GGA-PBE run on InGaSb2 [Cm], Pb substituting for Ga (6-fold site), 1 in 8 finished: density of states within about 0.4 eV of the Fermi energy = 0.419 states/eV per atom
RPBE run on (100) tetragonal BiCuSeO surface [P4/nmm, no. 129], d_slab = 4.0 Å finished: ionisation energy = 3.78 eV
r²SCAN run on (100) orthorhombic ordered Ta0.5Nb0.5N surface [Imm2, no. 44], d_slab = 8.9 Å finished: electron work function = 4.38 eV
PET-OMat-S (machine-learned potential) run on beta-tin Si [I41/amd], (110) surface, 11.9 Å film finished: specific surface energy = 1.08 J/m2; vs experimental value: Si (Fd-3m): surface energy = 1.81 J/m² (single crystal, (110) face, double cantilever beam)
LDA run on GeSi11 [P3m1] finished: calculated largest gap near E_F = 0.228 eV, calculated E_gap (HOMO-LUMO) = 0.228 eV
r²SCAN run on tetragonal IrO2 [P4_2/mnm, no. 136], Ga-for-Ir substitution, sublattice concentration 1/8 finished: ΔE_sub = -2.69 eV
PET-OMAD-S (machine-learned potential) run on rhombohedral ordered Ge0.375Si0.625 [R3m, no. 160], Sb-for-Ge substitution (site 3 of 3), sublattice concentration 1/12 finished: ΔE_sub = 0.85 eV
PET-MAD-S 1.6 (machine-learned potential) run on (010) orthorhombic SnSi2 surface [Imm2, no. 44], H-terminated 18.4 Å slab finished: γ (relative to bulk and molecular H2) = 0.409 J/m2
PET-MAD-S 1.6 (machine-learned potential) run on orthorhombic K2Na2Pb2P3N [Fmm2, no. 42] (remark: doubtful: the cell and its end members may not have kept one structure) finished: E_mix (ref. KNaPbN2 and KNaPbP2, both P-4m2) = 15.22 meV/atom
HSE run on monoclinic Ti3VO8 [C2/m, no. 12] finished: largest single-site spin moment (m_max) = 0.963 μB
GGA-PBE run on tetragonal CeNi2SiGe [I4mm, no. 107] finished: cell parameter a = 4.088 angstrom, c-axis length = 9.656 angstrom, mass density = 7.372 g/cc, average distance from each atom to its closest neighbor = 2.490 angstrom, min. internuclear distance = 2.313 angstrom
GGA-PBE run on tetragonal HfO2, Si-for-Hf substitution, doped at 1 in 8, biaxially strained by -3% in the (001) plane finished: cell parameter a = 3.481 angstrom, c-axis length = 5.233 angstrom, mean distance between the dopant and its 4 nearest neighbours = 1.695 angstrom, volumetric strain based on volume per atom = -1.992 %
r²SCAN run on hexagonal NaAg2 [P6/mmm, no. 191], Cu-for-Ag substitution, sublattice concentration 1/18 finished: density of states within about 0.4 eV of the Fermi energy = 0.261 states/eV per atom
LDA run on tetragonal FeAg [P4/mmm, no. 123] finished: total magnetic moment per atom = 1.41 μB/atom
MACE-MPA-0 (machine-learned potential) run on hexagonal Be3Y2As4 [P-6m2, no. 187] finished: formation enthalpy = -0.55 eV/atom
GGA-PBE run on hexagonal HfC [P6_3/mmc, no. 194], Al-for-Hf substitution, sublattice concentration 1/16 finished: cell parameter a = 3.846 angstrom, c-axis length = 4.630 angstrom, mean distance between the dopant and its 5 nearest neighbours = 2.248 angstrom, volumetric strain based on volume per atom = -1.050 %
GGA-PBE run on SrH2 [Fm-3m], (110) surface, 10.4 Å film finished: specific surface energy = 0.48 J/m2
GGA-PBE run on rhombohedral ordered MgGe0.5Si0.5O3 [R3, no. 146], Al-for-Ge substitution, sublattice concentration 1/4 finished: cell parameter a = 4.901 angstrom, c-axis length = 13.73 angstrom, mean distance between the dopant and its 6 nearest neighbours = 1.925 angstrom, volumetric strain based on volume per atom = -0.288 %
LDA run on Zr2IrAuSn2 [R3m], (11-20) surface, 9.0 Å film finished: electron work function = 4.16 eV
TPSS run on tetragonal CrFe4B2Si [I4/mcm, no. 140] finished: total magnetic moment per atom = 0.82 μB/atom
HSE run on monoclinic ordered In0.4Ga0.6As [Cm, no. 8] finished: calculated bandgap = 0.81 eV; vs experimental value: In0.4Ga0.6As (alloy, F-43m): band gap = 0.9 eV (polycrystal, direct, n-type, extrapolated to 0 K, optical absorption)
r²SCAN run on tetragonal Y2Sc4In2CN7 [I-42m, no. 121], middle impurity pair (remark: doubtful) finished: binding energy E_b of the defect pair (negative for attraction) = -0.122 eV
GGA-PBEsol run on rhombohedral ordered YAl0.5In0.5N2 [R3m, no. 160] finished: cell parameter a = 3.289 angstrom, c-axis length = 31.72 angstrom
GGA-PBEsol run on Al2GeSiO7 [Cm], (010) surface, 7.8 Å film finished: specific surface energy = 1.66 J/m2